cubic BaSrAuBi [F-43m, cubic] by LDA → hole effective mass m_h* harmonically averaged over directions 0.165 m_0, shear modulus (VRH average) 18.39 GPa, E_VRH 48.18 GPa, elastic constant C11 76.02 GPa, elastic constant C12 25.44 GPa
monoclinic SrHfNb2O8 [C2/m, monoclinic] by GGA-PBEsol (remark: doubtful) → hole effective mass m_h* harmonically averaged over directions 2.070 m_0
trigonal Sr2CaMg6N6 [P-31m, trigonal] by GGA-PBEsol → hole effective mass m_h* harmonically averaged over directions 0.467 m_0, shear modulus (VRH average) 75.26 GPa, E_VRH 181.4 GPa, maximum zone-centre phonon frequency ω_max of the modelled cell 514.7 1/cm, mixing energy relative to SrMg2N2 and CaMg2N2 in the P-3m1 structure 7.914 meV/atom, ν_H 0.205
monoclinic K2NaN9 [C2/m, monoclinic] by AM05 → hole effective mass m_h* harmonically averaged over directions 2.490 m_0, mixing energy relative to KN3 and NaN3 in the R-3m structure 5.320 meV/atom
MgCdZn2Se2S2 [C2] by vdW-DF2 → hole effective mass m_h* harmonically averaged over directions 0.330 m_0, maximum zone-centre phonon frequency ω_max of the modelled cell 329.3 1/cm, mixing energy relative to MgCdZn2Se4 and MgCdZn2S4 in the I-42m structure 5.706 meV/atom
rhombohedral ordered CsRb0.5Na1.5As [R-3m, rhombohedral] by r²SCAN (remark: doubtful) → hole effective mass m_h* harmonically averaged over directions 2.006 m_0
SrCaPI [R3m] by r²SCAN → hole effective mass m_h* harmonically averaged over directions 0.801 m_0
rhombohedral ordered Mg0.5Zn0.5Ga2O4 [R3m, rhombohedral] by GGA-PBEsol (remark: doubtful) → hole effective mass m_h* harmonically averaged over directions 2.181 m_0